vdW-DF2 run on SiH2Cl2 adsorbed on bare W(110), coverage 0.88 per nm², intact (remark: at best metastable, as a reacted form is lower in r2SCAN+rVV10) finished: shortest bond from adsorbate Si to surface W = 2.57 Å